Within r2SCAN+rVV10, BaAl intermetallic (R$\bar{3}$m, rhombohedral) is found to have a Drude plasma frequency of 1.45 eV, a root-mean-square Fermi velocity of 2.92 ×10⁵ m/s, a λ × ρ$_0$ of 71.9 ×10⁻¹⁶ Ω m², a smallest intraband plasma frequency of 1.37 eV, a maximum plasma frequency of 1.48 eV and a product of resistivity and electron mean free path along the most favourable axis of 66.9 ×10⁻¹⁶ Ω m². Within r2SCAN+SOC, LaFeCoGe₂ (I4̄m2) is found to have an orbital magnetic moment of iron with spins along [1 $\bar{1}$ 0] of 0.088 Bohr magnetons, an orbital contribution to the Fe magnetic moment with spins oriented along the c axis of 0.061 Bohr magnetons and an orbital contribution to the Co magnetic moment with spins oriented along the c axis of 0.091 Bohr magnetons.